DFT results

orthorhombic PtSi (010), slab thickness = 9.0 Å by GGA-PBEsol => E_surf 1.7 J/m²
gamma-TiAl in P4/mmm, (110) surface, 17.9 Å film by EAM (force field) => E_surf 1.2 J/m²